With MACE-MPA-0 (machine-learned potential), we obtain for neutral interstitial Pd in PbPd2Y2 [P4/mbm] (supercell size: 30 atoms, reference: pure elements) a defect formation enthalpy ΔH_f of 0.47 eV.

With PET-OMat-S (machine-learned potential), we obtain for a neutral Mo vacancy in a sheet of MoS2 (moly disulfide) (biaxially strained in plane by +1.2%, supercell of 36 atoms, sulfur-rich) a defect formation enthalpy ΔH_f of 3.71 eV.